zinc-blende cadmium sulphide in F-43m, uniaxial strain ∥ [001]: -1% / r2SCAN meta-GGA / energy relative to the unstrained structure: 0.202 meV per atom / applied uniaxial stress (σ > 0 for tension): -0.252 GPa
TaNb3As2P2 in Cm, -3.6% biaxial strain in the (001) plane / WC / energy relative to the unstrained structure: 41.73 meV per atom / avg. in-plane stress (+ = tension): -11.78 GPa
AuSiAs in R3m, uniaxial strain ∥ [11-20]: +3% / DFT (PBEsol) / energy relative to the unstrained structure: 5.464 meV per atom / applied uniaxial stress (σ > 0 for tension): 2.565 GPa
HfZr2Co3Zn3In3 in Imm2, +0.5% biaxial strain in the (001) plane / r2SCAN meta-GGA / energy relative to the unstrained structure: 0.272 meV per atom / avg. in-plane stress (+ = tension): 0.548 GPa
CdAs2 (cadmium diarsenide) in I4122, uniaxial strain ∥ [110]: -2.4% / PET-OMat-S (machine-learned potential) / energy relative to the unstrained structure: 2.208 meV per atom / applied uniaxial stress (σ > 0 for tension): -1.111 GPa
BaAgGa3 in I4mm, +1.6% biaxial strain in the (001) plane / OFR2 (remark: doubtful) / energy relative to the unstrained structure: 3.673 meV per atom
TiSi3C4 in P3m1, uniaxial strain ∥ [0001]: +1.6% / GFN1-xTB (tight binding) / energy relative to the unstrained structure: 2.654 meV per atom / applied uniaxial stress (σ > 0 for tension): 4.710 GPa
wurtzite magnesium selenide in P63mc, -1% (0001) biaxial strain / r2SCAN+D3(BJ)-ATM / energy relative to the unstrained structure: 1.407 meV per atom / avg. in-plane stress (+ = tension): -0.873 GPa
MnP-type tungsten phosphide, +2% [100] uniaxial strain, lateral dimensions fixed / MACE-MPA-0 (machine-learned potential) / energy relative to the unstrained structure: 6.780 meV per atom / applied uniaxial stress (σ > 0 for tension): 7.331 GPa
zinc-blende gallium nitride, +2.25% [111] uniaxial strain, lateral dimensions fixed / GFN1-xTB (tight binding) / energy relative to the unstrained structure: 3.754 meV per atom / applied uniaxial stress (σ > 0 for tension): 4.035 GPa
beta-Y2Si2O7 in C2/m, +0.75% biaxial strain in the (100) plane / DFT (PBEsol) / energy relative to the unstrained structure: 0.851 meV per atom / avg. in-plane stress (+ = tension): 1.405 GPa
Cd3ZnSeTe3 in R3m, -2.25% biaxial strain in the (10-10) plane / Stillinger-Weber (force field) / energy relative to the unstrained structure: 8.822 meV per atom / avg. in-plane stress (+ = tension): -2.043 GPa
CsRb2At3 in P-3m1, +0.5% biaxial strain in the (0001) plane / rSCAN / energy relative to the unstrained structure: 0.084 meV per atom / avg. in-plane stress (+ = tension): 0.051 GPa
Cs2LiInCl6 in P-3m1, uniaxial strain ∥ [1-100]: -0.75% / r2SCAN meta-GGA / energy relative to the unstrained structure: 0.135 meV per atom / applied uniaxial stress (σ > 0 for tension): -0.198 GPa
IrPdCuAl in F-43m, +1% [110] uniaxial strain, lateral dimensions fixed / MACE-MPA-0 (machine-learned potential) / energy relative to the unstrained structure: 1.251 meV per atom / applied uniaxial stress (σ > 0 for tension): 2.889 GPa
Pb3Sn3S4Se2 in P3m1, +2% uniaxial strain along [0001] / LAK (remark: doubtful: it relaxed to a cell whose proportions differ from the given one's by over 8%) / energy relative to the unstrained structure: 0.503 meV per atom / applied uniaxial stress (σ > 0 for tension): 0.273 GPa